- (111)-oriented Cr<sub>2</sub>ZnTe<sub>4</sub> surface (Fd-3m): DFT (r2SCAN) work function 4.70 eV
- (111)-oriented Sn<sub>2</sub>Ba<sub>3</sub> surface (P4/mbm): r²SCAN+rVV10 work function 2.54 eV
- NiPtGe2 (P21/m), (101) surface, no spin: DFT (r2SCAN) work function 4.98 eV
- La5Si3O (I4/mcm), (102) surface: DFT (r2SCAN) work function 2.82 eV